Crystal & Space group & Method & Remark & Result \\
\hline
Nb$_{2}$AlSb$_{3}$ & #115 & DFT-r2SCAN & - & ΔE$_{f}$ -0.3 eV atom⁻¹ \\
Sr2TlN & Cmcm & rev-vdW-DF2 & - & V/N 26 Å^3/atom \\
CaMgOs$_{2}$Si$_{2}$ & #99 & DFT-r2SCAN & - & magnetic moment per atom 0.0 Bohr magnetons per atom \\
K2S2O8 & P-1 & DFT-HSE06 & without LO-TO splitting & ω$_{max}$(Γ) 1316 cm^-1 \\